Calculated properties

Crystal & Symmetry & Theory & Result \\
\hline
Sr$_3$B$_2$O$_6$ & R$\bar{3}$c & r²SCAN & r2SCAN gap without the coupling 5.19 eV \\
Ac$_2$SeSF$_2$ & P$\bar{3}$m1 & r²SCAN & electron mass (in the ab plane) 0.42 m_e; electron mass (along c) 0.39 m_e \\
ZnPdHo & P$\bar{6}$2m & r²SCAN & formation energy -0.79 eV per atom \\
BiPd$_5$As & P4/mmm & r²SCAN & elastic constant (C11) 180 GPa; elastic constant (C12) 131 GPa; elastic constant (C13) 116 GPa; elastic constant (C33) 181 GPa; elastic constant (C44) 30.7 GPa; elastic constant (C66) 12.6 GPa \\
AlInZnZr & Pmmm & r²SCAN & shear modulus 70.0 GPa; Young's modulus 171 GPa; Poisson ratio 0.22; density 6.76 g/cm³; hydrostatic bulk modulus 103 GPa; universal anisotropy index 0.01 \\
Ga$_2$CuAsSe$_2$ & I$\bar{4}$m2 & r²SCAN shifted to the HSE06 gap & refractive index at long wavelengths 3.07; electronic permittivity 9.43; refractive index at 589 nm 3.39; birefringence at long wavelengths 0.072; birefringence at 589 nm 0.175; onset of direct absorption at 1 per μm 0.91 eV \\
γ-Al$_{12}$Mg$_{17}$ & - & r²SCAN & interband ε2 (0.5 eV) 193; interband ε2 (0.75 eV) 97; interband ε2 (1 eV) 89; interband ε2 (1.25 eV) 76; interband ε2 (1.5 eV) 59; interband ε2 (2 eV) 25 \\
Sr$_2$CuP$_2$O$_8$ & C2/m & r²SCAN & electron density of states mass 11 m_e; effective density of conduction states at 300 K 8.8e+20 per cm³; distance to the next conduction band of its spin 2.84 eV; hole mass 9.5 m_e; hole density of states mass 9.6 m_e; effective density of valence states at 300 K 7.5e+20 per cm³ \\